Li6AgZn [R-3m], neutral antisite lithium on the silver sublattice (LiAg), supercell size: 32 atoms by r²SCAN+SOC -> DOS near EF (about ±0.4 eV) 0.397 states/eV per atom
Mn3Si [Fm-3m] by DFT-PBE (remark: doubtful) -> DOS near EF (about ±0.4 eV) 0.809 states/eV per atom, spin polarization near EF 74.17 %, max. atomic spin moment ms 2.249 μ_B; vs experimental value: ordered moment = 1.72 μB (D0_3, for Mn, 4.2 K, C site)
WGeSi [Amm2] by DFT-PBEsol -> DOS near EF (about ±0.4 eV) 0.200 states/eV per atom
HfZrS2Te2 [P3m1], neutral antisite hafnium on the zirconium sublattice (HfZr), supercell size: 24 atoms by optB88-vdW -> DOS near EF (about ±0.4 eV) 0.185 states/eV per atom